DFT-PBE predicts that the CuInTe2 (11-20) surface (space group P3m1, No. 156) (6.6-Å-thick slab) has an electron affinity of 4.32 eV. WC gives the chalcopyrite MgSiAs2 (110) surface (space group I-42d, No. 122) (8.4-Å-thick slab) an electron affinity of 4.21 eV. HSE06@PBE predicts that the w-AlN (10-10) surface (5.4-Å-thick slab) has an electron affinity of 2.73 eV. Measurements on AlN (wurtzite, P63mc) find an electron affinity of 1.9 eV (298 K). DFT-PBEsol gives the (010) surface of Zn2CdHg3Te6 (space group Cm) (6.7 Å film) an electron affinity of 3.78 eV. DFT-r2SCAN gives the InCl (001) surface (space group Cmcm, No. 63) (13.4-Å-thick slab) an electron affinity of 3.19 eV. DFT (LDA) predicts that a sheet of HfZrSn2S8 (space group Pm, No. 6) (1-layer) has an electron affinity of 5.59 eV. DFT-PBEsol predicts that the GaAlP2 (100) surface (space group P-4m2, No. 115) (9.7-Å-thick slab) has an electron affinity of 4.49 eV. HSE06@PBE gives the orthorhombic NaO4Cl (001) surface (space group Cmcm, No. 63) (14.2-Å-thick slab) an electron affinity of 1.39 eV. DFT-PBE predicts that the orthorhombic PdS2 (010) surface (8.4-Å-thick slab) has an electron affinity of 4.80 eV. DFT-PBEsol gives the PbS2 (100) surface (space group I4/mcm, No. 140) (6.1-Å-thick slab) an electron affinity of 4.77 eV. PBE+D3(BJ) gives a sheet of In6TeSSe4 (space group Cm, No. 8) (1-layer) (remark: doubtful) an electron affinity of 4.11 eV. DFT-PBE gives the CdZnO2 (11-20) surface (space group R3m, No. 160) (3.4-Å-thick slab) an electron affinity of 3.97 eV. DFT-PBE gives the thortveitite-type Cd2V2O7 (110) surface (16.3-Å-thick slab) an electron affinity of 4.57 eV. PBE0@PBE gives the LiAgCl2 (11-20) surface (space group R-3m, No. 166) (3.7-Å-thick slab) an electron affinity of 2.47 eV. DFT-PBEsol predicts that the In2AlSb2As (11-20) surface (space group P3m1, No. 156) (6.6-Å-thick slab) has an electron affinity of 4.68 eV. DFT-PBEsol gives the Li4WO4 (101) surface (space group I4/m, No. 87) (8.7-Å-thick slab) an electron affinity of 2.12 eV. PBE+D3 predicts that a sheet of 2H-SnS2 (space group P-3m1, No. 164) (1-layer) has an electron affinity of 5.19 eV. Measurements on SnS2 (P-3m1) find an electron affinity of 4.24 eV. HSE06@PBE gives the MgSiN2 (11-20) surface (space group R3m, No. 160) (4.6-Å-thick slab) an electron affinity of 3.38 eV. DFT-r2SCAN predicts that the Pb5SSe2Te2 (11-20) surface (space group R3m, No. 160) (8.8-Å-thick slab) has an electron affinity of 3.49 eV. DFT (LDA) gives a sheet of α-MgCl2 (space group R-3m) (4 layers) an electron affinity of 3.32 eV. DFT-PBE gives the HfZrO4 (100) surface (space group P2_1, No. 4) (15.3-Å-thick slab) an electron affinity of 3.72 eV. DFT-PBEsol gives the (001) surface of Na3PSe4 (space group P-421c) (11.2 Å film) an electron affinity of 4.02 eV. HSEsol gives the (110) surface of chalcopyrite CuGaSe2 (space group I-42d) (8.0 Å film) an electron affinity of 4.00 eV. When CuGaSe2 (I-42d) is measured, the electron affinity is 4 eV. DFT (LDA) gives the MgSiO3 (11-20) surface (space group R3c, No. 161) (7.3-Å-thick slab) an electron affinity of 3.61 eV.